Within G₀W₀@r²SCAN, SrSiTeO6 in P312 is found to have a computed G₀W₀ quasiparticle band gap of 6.72 eV.

Within G₀W₀@r²SCAN, strontium zirconium oxide (SrZrO3) in Pnma is found to have a computed G₀W₀ quasiparticle band gap of 5.93 eV.

Within G₀W₀@r²SCAN, MgGeP2 in I-42d is found to have a computed G₀W₀ quasiparticle band gap of 2.31 eV. Measurements on MgGeP2 (sphalerite, F-43m) find a band gap of 2.0 eV.

Within G₀W₀@r²SCAN, ThGeO4 in I41/amd (against: GaAs) is found to have a computed G₀W₀ quasiparticle band gap of 6.73 eV.